Calculated properties

Mo$_2$SiO$_8$ (C222$_1$) by r2SCAN+rVV10 => volume 16.0 Å³/atom
Ce$_{12}$CsO$_{24}$ (R$\bar{3}$) by r2SCAN => density 6.72 g/cm³, energy above competing phases 101 meV/atom, cohesive energy 6.68 eV/atom, states at Fermi level 0.50 per eV per atom
Al$_3$Be$_2$As$_3$Te$_2$(100) slab (Imm2) by r2SCAN (remark: on (100), N next to Al, H to As) => barrier to splitting adsorbed NH3 in r2SCAN 0.83 eV, transition-state energy for splitting NH3 in r2SCAN -0.81 eV, energy of NH3's fragments side by side in r2SCAN -1.17 eV
Al$_2$YbSe$_4$ (Cccm) by r2SCAN+rVV10 => volume 24.5 Å³/atom
Os$_3$RuP$_8$(120) slab (P2/m) by r2SCAN => work function 5.04 eV
Ni$_4$MnTh (Cmmm) by r2SCAN => largest atomic moment 3.49 μB, magnetisation 0.62 T, size of the spin polarisation at Fermi level 29 %, lead of parallel spins over the best other order 63 meV per magnetic atom
Be$_2$CdMg$_2$Te$_5$ (Cc) by r2SCAN+rVV10 => bulk modulus 47 GPa
PbAl$_7$Ga$_7$CdAs$_{16}$ (C2) by HSE06 => volume 23.7 Å³/atom
Sr$_5$CsN$_{10}$ (Cmmm) by r2SCAN+rVV10 => net magnetic moment 0.00 μB/atom
W$_2$Y$_2$LaN$_7$(010) slab (Cmc2$_1$) by r2SCAN => surface energy 1.22 J/m2
PbZr2N2 (P4/nmm) by r2SCAN => net magnetic moment 0.00 μB/atom
NiBe$_{15}$Se$_{16}$ (C2/m) by r2SCANh => volume 16.5 Å³/atom
CrAlLa$_2$O$_6$ (R$\bar{3}$), hydrogen at an interstitial site by r2SCAN+U => binding energy of one added H atom -2.72 eV, volume that one added H atom takes up 11.9 Å³, change of the cell's net moment with one H atom added 1 μB
AlMgRb$_2$Ge$_2$(100) slab (Pmma) by RPBE (remark: relaxed again to a volume 8% larger than its try's) => adsorption energy of H by RPBE -0.19 eV
K2Ge2SiO7 (P21), (10-1) surface by r2SCAN => surface energy 0.74 J/m2
Zn$_2$Cu$_7$Os$_9$H$_2$ (P3m1), spin-paired calculation by r2SCAN => density 15.11 g/cm³, cohesive energy 5.33 eV/atom, states at Fermi level 0.361 per eV per atom